{"compound": "orthorhombic (Pca2_1) ZrO2(111) ferroelectric capacitor with Ru(0001) electrodes at zero bias", "system": "6 cation planes thick, hcp Ru strained to fit the film, abrupt single-domain model, polarization counted from cubic fluorite, with 1/2 O removed and 1/2 N added for each outermost cation at its top interface, polarized toward the top interface", "method": "r2SCAN+rVV10", "remark": "not checked against measurements", "top-contact Schottky barrier for electrons minus that of the stoichiometric contact [eV]": -0.42}
{"compound": "clean (111) surface of palladium", "system": "C atom (in C5H5; bonded to H and 2 C, and to Pd of the surface; one of 5 alike) of reacted MgCp2 (split into C5H5Mg (on Pd) and C5H5 (on Pd)), θ = 0.95 nm⁻²", "method": "r2SCAN ΔSCF on r2SCAN+rVV10 geometries", "remark": "not checked against measurements; other products may be lower", "core-level C 1s binding-energy shift (relative to C bonded to H, 2 C and Mg in gaseous MgCp2, after adding the adsorbate-free surface's work function) [eV]": -0.61, "initial-state part of the C 1s shift (relative to C bonded to H, 2 C and Mg in gaseous MgCp2, after adding the adsorbate-free surface's work function) [eV]": 2.25, "final-state (screening) part of the C 1s shift (relative to C bonded to H, 2 C and Mg in gaseous MgCp2, after adding the adsorbate-free surface's work function) [eV]": -2.86}
{"compound": "alpha-alumina", "system": "lanthanum-magnesium pair (La(Al)–Mg(Al)), charge -1, atom: O with 2 Al at 1.78 to 1.89 Å, 1 Mg at 2.00 Å and 1 La at 2.12 Å, 2.0 Å from the defect", "method": "HSE06 ΔSCF on r2SCAN geometries", "remark": "such values missed their lab check", "ΔBE(O 1s) vs. defect-free bulk [eV]": -1.41}
{"compound": "tungsten disilicide", "space_group": "I4/mmm, tetragonal", "system": "beryllium replacing tungsten (Be(W)), element-rich limits at μi = μi(pure element) or where a vacancy formation energy reaches zero, other compounds neglected", "method": "RPBE on r2SCAN geometries", "remark": "not checked against measurements; may not be converged with the cell's size", "dissolution energy of Be from bulk Be (W-rich) [eV]": 3.34, "dissolution energy of Be from bulk Be (Si-rich) [eV]": 2.43}
{"compound": "cubic cadmium sulfide", "space_group": "F-43m, cubic", "system": "palladium interstitial defect (Pd(i)), at the chemical-potential limit giving the lowest formation energy, Δμ(Pd) = -0.14 eV (elemental reference)", "method": "r2SCAN with HSE06 band edges", "remark": "a lower state may be missing; not checked against measurements", "formation energy (charge +2, Fermi level at VBM) [eV]": 0.32, "formation energy (charge +1, Fermi level at VBM) [eV]": 0.52, "formation energy (charge 0, Fermi level at VBM) [eV]": 1.48, "defect formation energy at mid-gap [eV]": 1.48}
{"compound": "amorphous In-Ga-Zn-O (In:Ga:Zn = 2:1:3)", "system": "In atom (bonded to 6 O; 3.34 Å from the defect) at an O vacancy holding two H (charge +2; as one H on metal and a hydroxyl; the missing O was bonded to 3 In and 1 Zn; nearest metals In at 2.1 Å, In at 2.1 Å, Zn at 2.5 Å, In at 2.6 Å and Zn at 3.2 Å)", "method": "LAK on r2SCAN geometries", "remark": "such values missed their lab check, which had only other elements; a learned potential made the glass", "indium-115 quadrupolar coupling C_Q [MHz]": -100}
{"compound": "gas-phase dissociation WCl5(OSiMe3) → WCl5 + OSiMe3", "method": "PBE0-D3(BJ)//ωB97X-D3(BJ)", "remark": "not checked against measurements", "D_0 [eV]": 3.50}
{"compound": "amorphous InGaZnO4 of low density (5.53 g/cm³)", "system": "O atom (neighbours Ga at 1.81 Å (which has 4 O), Zn at 2.11 Å (4 O), In at 2.24 Å (4 O), In at 2.49 Å (5 O); 2.14 Å from the defect) at an O vacancy (charge +2; the missing O was bonded to 2 In and 1 Ga; nearest metals In at 2.2 Å, Ga at 2.3 Å, In at 2.4 Å, In at 3.3 Å and Ga at 3.6 Å), 1 eV broadening, energy scale calibrated to ZnO's measured peak", "method": "LAK with a full core hole on r2SCAN geometries", "remark": "such values missed their lab check; a learned potential made the glass", "location of the 5th of 5 maxima in the O K-edge absorption cross-section [eV]": 546.5}